DFT results

crystal & functional & valence band offset (film relative to the substrate) [eV] & conduction band offset (film relative to the substrate) [eV] \\
\hline
film of AlF$_3$ (01$\bar{1}$2) (R$\bar{3}$c) on Al$_2$O$_3$ (01$\bar{1}$2) (R$\bar{3}$c) & r2SCAN+rVV10 with HSE06 band edges & -2.10 & 0.453 \\